Computed values

We ran r2SCAN+rVV10 shifted to the HSE06 gap on Ba2Cd2O2SeS (P3m1) and found that its n(E ⊥ c) at 589 nm is 2.35 and its refractive index along the c axis at 589 nm is 2.16.